Within r2SCAN+rVV10, an F atom (bonded to C; one of 6 alike) of intact adsorbed hexafluorobutadiene on bare Si0.5Ge0.5(100), with buckled dimers (p(2×2)) (coverage 0.82 per nm²) (remark: one random arrangement of the alloy) is found to have a bond distance R(F–C) of 1.38 angstrom and a vertical distance above the highest heavy atom of the adsorbate-free surface of 1.9 angstrom.